{"compound": "GdOBr", "space_group": "P4/nmm", "method": "HSE06 hybrid DFT", "maximum site-projected spin moment [μB]": 6.848}